Q: What does r2SCAN give for the N-Mg pair (N<sub>O</sub>–Mg<sub>Hf</sub>) in ZrHfO<sub>4</sub> (Pc, no. 7) (polar orthorhombic phase, Hf and Zr in alternate (001) planes, charge +2, at a 3-fold site of O, C1 symmetry, local vibrational mode: the highest of 2) (remark: its lab check passed, but had no case like this)?
A: The vibrational frequency in the harmonic approximation is 1133 cm^-1 and the harmonic wavenumber after ¹⁴N → ¹⁵N isotopic substitution at the defect N atom is 1111 cm^-1.

Task: estimate the harmonic transition-state theory on r2SCAN+rVV10//rev-vdW-DF2 result for AlI<sub>3</sub>(ad) → AlI<sub>2</sub>(ad) + I(ad) on NiAl(110) (Al/Ni-terminated) with dmap precoverage 2.4 nm⁻² (1.64 nm² cell, dmap: 1-dimethylamino-2-propoxide) (remark: the same calculation in rev-vdW-DF2 missed its lab check on clean surfaces' barriers; the layer has a lower arrangement that the search missed; the saddle has no imaginary mode on a rigid slab; any barrier to entering the layer is left out; may be too fast, as any rise to the separated fragments isn't counted).
Answer: log10 γ (reaction probability per gas-phase collision with the surface, no blocking by the layer, 300 °C) 0.0

Task: estimate the rev-vdW-DF2 with HSE06 band edges result for interstitial H in monoclinic BiSbTe<sub>3</sub> (P2/m, no. 10) (an ordered alloy, with the pure elements as reservoirs) (remark: an unsure finite-size correction; a lower state may be missing; not checked against measurements).
Answer: defect formation enthalpy with the Fermi energy at midgap 0.90 eV and lowest-formation-energy charge state at midgap 1 e

Q: What does DD-PBE0 on HSE06 geometries give for interstitial Ni in alpha-Al<sub>2</sub>O<sub>3</sub> (charge -1, spin 1/2, about C1 symmetry, nucleus: O with 4 Al at 1.81 to 2.01 Å and 1 Ni at 2.22 Å, 2.22 Å from the atom with the most spin) (remark: this charge is never the stable one)?
A: The ¹⁷O isotropic hyperfine coupling constant is -215 MHz, the ¹⁷O dipolar hyperfine coupling T (A∥ = a<sub>iso</sub> + 2T) is -11.3 MHz, the e²qQ/h for ¹⁷O is 1.27 MHz and the net unpaired spin inside the atomic Voronoi polyhedron is 0.092 electrons.

Q: What does HSE06 give for a Bi dopant on a Mg site in cubic Zn<sub>3</sub>MgSe<sub>4</sub> (P-43m, no. 215) (an ordered alloy)?
A: The full width at half maximum of the emission band at 300 K for hole capture at charge 0 is 0.48 eV.

Task: estimate the RPBE on r2SCAN geometries result for a recoil event initiated on the indium sublattice of cubic InP (F-43m, no. 216) (bonded to 4 P, 144-atom cell at 0 K, kicked about 3° off [-1-1-1], 68° from pointing at a bonded neighbour, on a line that passes 2.2 Å from the P atom 4.4 Å ahead, one trajectory after a recoil of 10.9 eV) (remark: not checked against measurements).
Answer: excess energy of the relaxed damaged cell over the undamaged cell 4.85 eV

Task: estimate the rev-vdW-DF2 result for the band of the O-H stretch of OH bonded to Si (the lower in wavenumber of 2 such; one mode per cell) at the reacting site after the step Zn-O-H* + HfCl4 → Zn-O-HfCl3* + HCl (earlier: ZnMe2 binds at O-H and loses Me as CH4, then H2O replaces the grafted group's Me with OH, releasing CH4) on α-cristobalite SiO<sub>2</sub>(101) slab bearing 4.9 single silanols (≡Si-OH) per square nanometer of surface (1.6 nm² cell) (remark: such values missed their lab check in r2SCAN+rVV10; the product may have lower forms).
Answer: vibrational frequency in the harmonic approximation 3644 cm^-1

Q: What does r2SCAN+rVV10 give for NaCl-type Al<sub>0.75</sub>Sc<sub>0.25</sub>N with 8.33% Ca and 8.33% Ti substitution on the cation sublattice (stress-free, one quasi-random Al28Sc12Ti4Ca4N48 cell)?
A: The Bader charge of Al (average) is 2.52 e, the Bader charge of Sc (average) is 1.89 e, the Bader charge of Ca (average) is 1.38 e, the Bader charge of Ti (average) is 2.08 e and the Bader charge of N (average) is -2.23 e.

Q: What does r2SCAN+rVV10 give for the reaction 1/2 F2(g) → F(surface) on initially bare Ag(111), after adsorbing 20.8 F per nm² (0.86 nm² cell) (remark: this method missed its lab check; a rebuilt layer, which a real surface needn't reach)?
A: The mean ΔE<sub>rxn</sub> from zero up to this coverage is -2.61 eV and the average reaction energy from 13.9 per nm² to this coverage is -2.74 eV.

Task: estimate the HISS + transition-state theory with a kT/h prefactor result for a near-interface O vacancy in the Al-doped HfO<sub>2</sub>/SiO<sub>2</sub>/Si(001) gate stack (0.2 Å into the amorphous HfO2 from interface 3, the second interface of SiO2 with HfO2, total charge 0, reaction: the O vacancy + H2 → 2 H on its cations) (remark: one path at one site in one model; not checked against measurements).
Answer: log10 of the zero-point-energy-corrected forward reaction frequency in Hz (s⁻¹) at 125 °C 8.6, log10 of the zero-point-energy-corrected forward reaction frequency in Hz (s⁻¹) at 400 °C 10.6, log10(k<sub>reverse</sub> [s⁻¹]) at 125 °C, incl. ZPE 7.6 and log10(k<sub>reverse</sub> [s⁻¹]) at 400 °C, incl. ZPE 10.0

Task: estimate the DD-PBE0 on HSE06 geometries result for a Nb dopant on a Si site in beta-Si<sub>3</sub>N<sub>4</sub> (P6<sub>3</sub>/m, no. 176) (charge 0, spin 1/2, about Cs symmetry, nucleus: Si with 4 N at 1.71 to 1.76 Å, 3.0 Å from the atom with the most spin, mean of 2 alike).
Answer: net unpaired spin inside the atomic Voronoi polyhedron 0.018 electrons

Q: What does r2SCAN+rVV10 give for the reaction AsH3(g) + Cl* → AsH2* + HCl(g) (exchange with a surface group; the two bonds swap partners) at a surface Ge atom on Cl-terminated Ge(110) (1.36 nm² cell) (remark: not checked against measurements; includes the strain of a crowded layer)?
A: The ΔE‡ (from the adsorbed state) is 2.10 eV, the transition-state energy relative to the separated reactants is 1.88 eV, the reverse activation barrier measured from the adsorbed final state is 2.25 eV and the overall activation energy, largest rise from any state to a later one, with desorption included is 2.10 eV.

Q: What does HSE06 give for a La dopant on a C site in orthorhombic Si<sub>2</sub>CN<sub>4</sub> (Aea2, no. 41)?
A: The shortest La–N bond length, q = +3 is 2.44 angstrom, the distance of the La atom from the lattice site, charge +3 is 2.24 angstrom, the shortest La–N bond length, q = +2 is 2.30 angstrom, the distance of the La atom from the lattice site, charge +2 is 2.48 angstrom, the shortest La–N bond length, q = +1 is 2.24 angstrom and the distance of the La atom from the lattice site, charge +1 is 1.98 angstrom.

Task: estimate the HSE06 result for the polar Pca2₁ phase of HfO<sub>2</sub> with 3.12 cat.% La and 3.12 cat.% V (stress-free, one quasi-random Hf30LaVO64 cell, single domain, axis 1 the long one and 3 along the polarization as counted from fluorite) (remark: not checked against measurements).
Answer: d33 piezoelectric coefficient -2.2 pm/V, d31 piezoelectric coefficient -8.9 pm/V, d32 piezoelectric coefficient -0.9 pm/V, d15 piezoelectric coefficient -10.2 pm/V, d24 piezoelectric coefficient 5.7 pm/V and d<sub>33,f</sub> with in-plane substrate clamping, along c -4.23 pm/V

Task: estimate the BEEF-vdW on rescaled rev-vdW-DF2 geometries result for outdiffusion of atomic phosphorus at the cobalt/silicon-terminated CoSi<sub>2</sub>(110) surface (1.2 P atoms/nm², from its most stable site up to 2.15 Å deep to that on the surface) (remark: not checked against measurements; the saddle leads to a state with a displaced host atom; not the effective barrier, as the route passes a lower minimum that would trap the atom).
Answer: energy of the saddle point relative to the starting site, without zero-point energy 0.10 eV

Q: What does HSE06 on r2SCAN+rVV10 geometries give for Hf<sub>0.5</sub>Zr<sub>0.5</sub>O<sub>2</sub>:(Al,Cl) in the polar Pca2₁ phase, 6.25% cation-site Al and 3.12% anion-site Cl (stress-free, one quasi-random Hf15Zr15Al2O62Cl2 cell, uniform polarization reversal with the polar and spacer layers swapping roles)?
A: The calculated band gap (at the transition state) is 5.53 eV.

Q: What does HSE06 give for In on Si's site next to S on Si's site in diamond cubic Si (Fd-3m) (charge 0, spin 1/2, about C3v symmetry) (remark: probably depends on the cell's size)?
A: The total spin-up minus spin-down population of the In atoms is 0.02 electrons, the total spin-up minus spin-down population of the S atoms is 0.04 electrons and the total spin-up minus spin-down population of the Si atoms is 0.94 electrons.

Q: What does HSE06 on r2SCAN geometries give for a Ga atom (bonded to 4 O at 1.86 to 1.92 Å) in amorphous gallium zinc oxide with an atomic Ga:Zn ratio of 1:1 (defect-free, quenched sample 6) (remark: such values missed their lab check; a learned potential made the glass)?
A: The ⁷¹Ga quadrupole coupling C_Q (eQV_zz/h) is -16.3 MHz.

Task: estimate the harmonic transition-state theory on rev-vdW-DF2 result for Si<sub>3</sub>H<sub>8</sub>* → SiH<sub>3</sub>SiH<sub>2</sub>SiH<sub>2</sub>* + H* on the Si-terminated NiSi<sub>2</sub>(111) surface with 1.7 PF<sub>3</sub>/nm² preadsorbed (1.15 nm² cell) (remark: this method missed its lab check on clean surfaces' barriers; an adsorbed state may be short-lived; only an estimate, as no saddle converged).
Answer: log₁₀(k_−1/s⁻¹), reverse step, per site with θ = 1 for each reacting adsorbate, T = 300 °C 0.4

Task: estimate the PBEsol on r2SCAN+rVV10 geometries result for (0001)-oriented wurtzite Ga<sub>0.67</sub>Sc<sub>0.33</sub>N between shorted (110)-oriented molybdenum electrodes (8 cation planes thick, ordered alloy with zigzag chains of the rarer cation, bcc Mo strained to fit the film, single domain) (remark: the same calculation in HSE06 missed its lab check; the electrode is strained by up to 5.2%; an interface reacted).
Answer: electron barrier height for polarization directed away from the interface 1.08 eV, Schottky barrier for electrons Φ<sub>Bn</sub> (P toward the contact) 1.18 eV, depth of the valence-band maximum below the electrode Fermi level (P away from the interface) 1.95 eV and φ<sub>Bp</sub> at the interface where P points from the film into the electrode 1.85 eV

Task: estimate the r2SCAN result for cubic LiF (Fm-3m, no. 225) (in tension along [100], other stresses relaxed) (remark: past the first instability in r2SCAN).
Answer: relative change in volume ΔV/V<sub>0</sub> under 10% tensile strain 5.6 %, relative change in volume ΔV/V<sub>0</sub> under 12.5% tensile strain 7.2 %, relative change in volume ΔV/V<sub>0</sub> under 15% tensile strain 8.8 %, relative change in volume ΔV/V<sub>0</sub> under 17.5% tensile strain 10.6 %, relative change in volume ΔV/V<sub>0</sub> under 20% tensile strain 12.4 % and relative change in volume ΔV/V<sub>0</sub> under 22.5% tensile strain 14.2 %

Task: estimate the PBE0-D3(BJ)//ωB97X-D3(BJ) result for the exchange reaction SiBr<sub>4</sub>(g) + In(CH<sub>3</sub>)<sub>3</sub>(g) → SiBr<sub>3</sub>CH<sub>3</sub>(g) + In(CH<sub>3</sub>)<sub>2</sub>Br(g) (remark: not checked against measurements).
Answer: ΔH of reaction at 298 K -118.8 kJ/mol

Task: estimate the r2SCAN result for an O atom (bonded to 1 Ga and 3 Zn; 3.06 Å from the defect) at an O vacancy with one H 2.4 Å away (charge -1; as H on metal; the missing O was bonded to 1 Ga and 3 Zn; the metals nearest to the vacant site are Zn at 1.6 Å, Ga at 1.8 Å, Zn at 2.0 Å, Zn at 2.5 Å and Zn at 3.5 Å) in amorphous gallium zinc oxide with an atomic Ga:Zn ratio of 1:2 (remark: such values missed their lab check; a learned potential made the glass; metals trap two of the electrons, and in HSE06 such forms are almost never as stable as charge +1).
Answer: C_Q (e²qQ/h) of ¹⁷O 3.30 MHz and electric field gradient asymmetry parameter 0.30

Task: estimate the TASK result for an interstitial H atom near the interface of a SiO<sub>2</sub> layer on Si(110) (0.3 Å into the Si from interface 1, bonded to 1 Si at charge +1, bonded to 1 Si at charge -1) (remark: one site in one model; one charge is only metastable; its rebonding leaves an atom further out short of a bond; the same calculation in HSE06 missed its lab check).
Answer: energy of the +1/0 charge transition level above the valence-band maximum of silicon 1.10 eV